compound  space group  case  method  remark  result
Ga8Pt6Si  #148  -  r²SCAN  -  D(E) averaged from about 0.4 eV below to about 0.4 eV above EF 0.196 states/eV per atom
CaFeNiAs2  I-4m2  (100) surface, 6.0 Å film  HSE  not the ground state  calculated bandgap 0.0 eV
AlGaInB2Sb5  #8  -  GGA-PBEsol  -  formation energy from the elements 0.2 eV per atom
RuAgCsBr6  #149  -  PET-OMat-S (machine-learned potential)  -  C44 3.94 GPa; maximum zone-centre vibrational frequency of the computational cell 222.6 cm⁻¹; Poisson's ratio (Hill) 0.356; longitudinal sound velocity vl (polycrystalline) 1.986 km/s; transverse sound velocity vt of the polycrystalline aggregate 0.940 km/s; Debye temperature derived from elastic moduli 92.77 K
Ga4In4Mg  #139  -  PET-OMat-S (machine-learned potential)  doubtful: it relaxed to a cell whose proportions differ from the given one's by over 8%; without LO-TO splitting  maximum zone-center phonon frequency (no LO-TO splitting) 174 cm⁻¹
(0 1 0)-oriented CuLaSrTe3 surface  #11  slab thickness = 8.7 Å  HSE  -  calculated minimum direct band gap 2.072 eV
(1 0 0)-oriented Zn2BaAsSb surface  #129  slab thickness = 4.8 Å  HSE  -  D(E) averaged from about 0.2 eV below to about 0.2 eV above EF 0.256 states/eV per atom
(10-10)-oriented La2AsTe surface  #166  slab thickness = 11.4 Å  r²SCAN  -  calculated bandgap 0.0 eV
EuI2  P21/c  (010) surface, 8.1 Å film  r²SCAN  -  largest atomic spin magnetic moment 6.630 μ_B
Si2CN4  Pc  Ni substituting for Si, 1 in 8  TASK  -  total spin moment ms of the cell 3.996 μ_B; largest atomic spin magnetic moment 1.931 μ_B
strontium aluminum niobate  #225  iridium-for-niobium substitution (Ir_Nb), 1 out of 4  AM05  -  calculated largest Eg near the Fermi energy 1.962 eV; calculated energy separation between the highest filled and lowest empty states 0.000 eV
(1 1 0)-oriented Ni3Ca2O8 surface  #12  slab thickness = 10.0 Å  r²SCAN+rVV10  -  ionization energy 5.4 eV
ordered Cd0.75Hg0.25Se0.5S0.5  #38  -  HSE12  -  effective mass of electrons 0.12 m_0
(1 1 0)-oriented ordered HgS0.5Se0.5 surface  #122  slab thickness = 10.6 Å  HSE  -  calculated minimum direct band gap 1.129 eV
(0 0 1)-oriented TiHf4N4 surface  #87  slab thickness = 4.5 Å  r²SCAN  -  D(E) averaged from about 0.2 eV below to about 0.2 eV above EF 0.387 states/eV per atom
(0 1 0)-oriented ordered Hg0.5Zn0.5S surface  #33  slab thickness = 11.9 Å  Stillinger-Weber (force field)  -  surface formation energy 0.9 J/m2
ordered CaAg2Sn1.5Ge0.5  #38  -  r²SCAN  -  crystal density 6.638 g/cc; mean nearest-neighbour distance 2.807 Å; cell parameter a 6.401 Å; b-axis length 6.340 Å; c-axis lattice parameter 11.60 Å; mean bond length at the Ge site for 5-fold coordination 2.625 Å
BiSbSe3  #31  2D sheet, 3-layer slab  LDA  doubtful  electron affinity χ 4.5 eV
CoTi4Zr  #123  tungsten-for-zirconium substitution (W_Zr), 1 out of 4  GGA-PBEsol  -  D(E) averaged from about 0.4 eV below to about 0.4 eV above EF 1.179 states/eV per atom; spin polarization near EF -0.34 %
TaTl3S4  #217  lead-for-thallium substitution (Pb_Tl), 1 out of 12  GGA-PBEsol  -  ΔE_sub 1.1 eV
(1 0 0)-oriented rubidium tin trichloride surface  #11  slab thickness = 10.9 Å  HSE  -  mean nearest-neighbour distance 2.660 Å; film thickness measured between the outermost atomic centers 9.552 Å; minimum interatomic distance 2.474 Å
(0 1 0)-oriented CoMo2W2 surface  #8  slab thickness = 6.3 Å  r²SCAN  -  D(E) averaged from about 0.2 eV below to about 0.2 eV above EF 0.784 states/eV per atom; spin polarization near EF 7.37 %; largest atomic spin magnetic moment 1.788 μ_B
L21 AlCo2Ta  -  yttrium-for-tantalum substitution (Y_Ta), 1 out of 8  r²SCAN  -  D(E) averaged from about 0.4 eV below to about 0.4 eV above EF 0.278 states/eV per atom; spin polarization near EF 91.06 %; total spin moment ms of the cell 14 μ_B; largest atomic spin magnetic moment 1.124 μ_B
Mo2TiSe6  #156  tellurium-for-selenium substitution (Te_Se) (site 6 of 6), 1 out of 24  r²SCAN+rVV10+SOC  -  D(E) averaged from about 0.4 eV below to about 0.4 eV above EF 0.201 states/eV per atom